First-principles data

## the reaction Al(CH2CHCH2)(CH3)2* → Al(CH2CHCH2)(CH3)* + CH3* on Al-terminated NiAl(100)
r2SCAN+rVV10//rev-vdW-DF2 results
remark: the same calculation in rev-vdW-DF2 missed its lab check
intrinsic activation energy of the surface step, from the adsorbed reactant: 0.25 eV
transition-state energy referenced to the vapor-phase reactant: -2.55 eV

## reaction Ru(dmbd)(CO)3* → Ru(CH3C(CH)C(CH2)CH3)(CO)3* + H* on Ru(10-15) precovered with 5.9 O per nm², 1.69 nm² cell, dmbd: 2,3-dimethylbutadiene
RPBE//rev-vdW-DF2 results
remark: the search may have missed a lower arrangement of the layer
intrinsic activation energy of the surface step, from the adsorbed reactant: 1.45 eV
transition-state energy referenced to the vapor-phase reactant: 1.21 eV

## reaction Ir(EtCp)(chd)* → Ir(chd)* + (EtCp)* on Ir(211) precovered with 7.7 O per nm², 1.82 nm² cell, chd: 1,3-cyclohexadiene
optB88-vdW//rev-vdW-DF2 results
remark: the same calculation in rev-vdW-DF2 missed its lab check on clean surfaces' barriers; an adsorbate's ring lies on the surface, and has nearly left its metal; the barrier may be too high, as the path starts above the reactants' lowest state
intrinsic activation energy of the surface step, from the adsorbed reactant: 0.44 eV

## loss of one H atom from adsorbed AlHI₂ to the surface, forming AlI₂* and H*, on Al-terminated Ni₂Al₃(101̄1)
rev-vdW-DF2 results
remark: this method missed its lab check
intrinsic activation energy of the surface step, from the adsorbed reactant: 0.53 eV
transition-state energy referenced to the vapor-phase reactant: -2.18 eV

## the reaction AlHF* → AlF* + H* on Al/Ru-terminated RuAl(110)
RPBE//rev-vdW-DF2 results
remark: the top lies below the separated reactants or products
intrinsic activation energy of the surface step, from the adsorbed reactant: 0.04 eV

## the reaction HCHO* → CH2* + O* on Rh(111) precovered with 1.9 (MeCp) per nm², 1.57 nm² cell
RPBE//rev-vdW-DF2 results
intrinsic activation energy of the surface step, from the adsorbed reactant: 1.09 eV
transition-state energy relative to the separately adsorbed products: 1.32 eV

## reaction Mo((CH3)3CN)2(N(CH3)2)2* → Mo((CH3)3CN)2(CH3NCH2)(N(CH3)2)* + H* on Mo(321) precovered with 1.8 (CH3)3CN per nm², slab area 1.67 × 10⁻¹⁴ cm² per cell
RPBE//rev-vdW-DF2 results
remark: it may split as it lands; the reactant is unbound in this method, so this means little
intrinsic activation energy of the surface step, from the adsorbed reactant: 2.06 eV

## the reaction SiI3CH2CHCH2* → SiI2CH2CHCH2* + I* on Co/Si-terminated CoSi2(110)
rev-vdW-DF2 results
remark: this method missed its lab check
intrinsic activation energy of the surface step, from the adsorbed reactant: 0.53 eV
transition-state energy referenced to the vapor-phase reactant: -1.22 eV